| crystal | case | theory | remark | intrinsic-atomic-orbital (IAO) charge of Si (ground state) [e] |
|---|---|---|---|---|
| nitrided SiO₂ layer on (001)-oriented Si | Si atom (bonded to 3 Si at 2.33 to 2.38 Å; 0.0 Å from the defect's centre; 1.4 Å into the Si from the interface) at a Si dangling bond (backed by three Si) (charge 0; spin moment 1 μB; 1.4 Å into the Si from the interface) in a stack | HSE06 | one small model of the interface | -0.03 |